orthorhombic cobalt arsenide sulfide (CoAsS) (Pmn2$_{1}$), +2.4% shear deformation between [010] and [001] by TPSS -> density of states within about 0.2 eV of the Fermi level 0.070 states/eV per atom
tetragonal AgIr$_{7}$ (P4/mmm), (110) plane strained biaxially by -1% by WC -> density of states within about 0.2 eV of the Fermi level 0.865 states/eV per atom
tetragonal Ni$_{2}$CuAl (I4/mmm), (001) plane strained biaxially by +1% by DFT-LDA -> density of states within about 0.2 eV of the Fermi level 0.303 states/eV per atom, mean Fermi velocity 7.128 10⁵ m/s, energy relative to the unstrained cell 0.864 meV/atom, mean in-plane stress, positive in tension 1.426 GPa
rhombohedral Au$_{2}$CuSn (R3m), (10$\bar{1}$0) biaxial strain, ε$_{∥}$ = -1.5%, ε$_{⊥}$ = 0 by HSE06 hybrid DFT -> density of states within about 0.2 eV of the Fermi level 0.266 states/eV per atom, mean Fermi velocity 12.15 10⁵ m/s, energy relative to the unstrained cell 5.469 meV/atom, mean in-plane stress, positive in tension -3.185 GPa